With r2SCAN+rVV10, we obtain for O3 adsorbed at the bare (1-102) face of α-Al2O3 (molecular adsorption, coverage 0.82 nm⁻²) (remark: the gap nearly closes, so it's sensitive to the cell and method) a surface deformation energy of 0.75 eV, an adsorbate deformation energy of 0.24 eV, an interaction energy between the deformed adsorbate and the deformed surface of -2.37 eV, a nonlocal correlation contribution to the adsorption energy (dispersion) of -0.21 eV, a change in zero-point energy upon adsorption of 0.04 eV and a largest harmonic wavenumber of the adsorbed species of 1036 cm-1.
With r2SCAN+rVV10, we obtain for adsorbed N2H4 on bare Ni(111) (molecular adsorption, coverage 1.20 nm⁻²) a surface deformation energy of 0.14 eV, an adsorbate deformation energy of 0.26 eV, an interaction energy between the deformed adsorbate and the deformed surface of -1.86 eV, a nonlocal correlation contribution to the adsorption energy (dispersion) of -0.30 eV, a change in zero-point energy upon adsorption of 0.07 eV and a largest harmonic wavenumber of the adsorbed species of 3472 cm-1.
Calculations on CF4 on the aminated (001) surface of monoclinic HfO2, carrying 3.8 bridging NH2 and 3.8 bridging OH groups per nm² (molecular adsorption, coverage 0.95 nm⁻²) with r2SCAN+rVV10 (remark: the surface is metastable, as it has a lower form) yield a surface deformation energy of 0.00 eV, an adsorbate deformation energy of 0.00 eV, an interaction energy between the deformed adsorbate and the deformed surface of -0.31 eV, a nonlocal correlation contribution to the adsorption energy (dispersion) of -0.20 eV, a change in zero-point energy upon adsorption of 0.01 eV and a largest harmonic wavenumber of the adsorbed species of 1247 cm-1.
With r2SCAN+rVV10, we obtain for W(NtBu)2(NMe2)2 adsorbed on Ge(100)-(2×1), with one H on each dimer atom (molecular adsorption, coverage 0.39 nm⁻²) a surface deformation energy of 0.01 eV, an adsorbate deformation energy of 0.02 eV, an interaction energy between the deformed adsorbate and the deformed surface of -0.76 eV and a nonlocal correlation contribution to the adsorption energy (dispersion) of -0.59 eV.
Calculations on Hf(MeCp)2Me(OMe) adsorbed on amorphous SiO2 with 4.1 Si-CH3 per nm² (molecular adsorption, coverage 0.69 nm⁻²) with r2SCAN+rVV10 (remark: one small patch, and a learned potential made the glass) yield a surface deformation energy of 0.01 eV and a nonlocal correlation contribution to the adsorption energy (dispersion) of -0.60 eV.
With r2SCAN+rVV10, we obtain for pyridine adsorbed on bare β-Si3N4(10-10) (molecular adsorption, coverage 0.76 nm⁻²) (remark: the gap nearly closes, so it's sensitive to the cell and method; a bond of the surface opens) a surface deformation energy of 0.50 eV, an adsorbate deformation energy of 0.08 eV, an interaction energy between the deformed adsorbate and the deformed surface of -3.31 eV and a nonlocal correlation contribution to the adsorption energy (dispersion) of -0.27 eV.
With r2SCAN+rVV10, we obtain for CH4 adsorption on GaN(0001) with Cl coverage of three quarters relative to the top Ga atoms (molecular adsorption, coverage 0.95 nm⁻²) (remark: the slab has an unscreened polarization field) a surface deformation energy of 0.00 eV, an adsorbate deformation energy of 0.00 eV, an interaction energy between the deformed adsorbate and the deformed surface of -0.12 eV, a nonlocal correlation contribution to the adsorption energy (dispersion) of -0.08 eV, a change in zero-point energy upon adsorption of 0.02 eV and a largest harmonic wavenumber of the adsorbed species of 3146 cm-1.
Calculations on cyclopentadienyldicarbonylcobalt(I) on bare Pt(111) (molecular adsorption, coverage 0.94 nm⁻²) with r2SCAN+rVV10 (remark: the program warned about an electronic state) yield a surface deformation energy of 0.29 eV, an adsorbate deformation energy of 2.14 eV, an interaction energy between the deformed adsorbate and the deformed surface of -5.59 eV and a nonlocal correlation contribution to the adsorption energy (dispersion) of -0.85 eV.
With r2SCAN+rVV10, we obtain for C2H4 on the fluorinated rutile SnO2(110) surface carrying 4.7 terminal and 4.7 bridging F atoms per nm² (molecular adsorption, coverage 0.78 nm⁻²) a surface deformation energy of 0.04 eV, an adsorbate deformation energy of 0.01 eV, an interaction energy between the deformed adsorbate and the deformed surface of -0.48 eV, a nonlocal correlation contribution to the adsorption energy (dispersion) of -0.18 eV, a change in zero-point energy upon adsorption of 0.04 eV and a largest harmonic wavenumber of the adsorbed species of 3230 cm-1.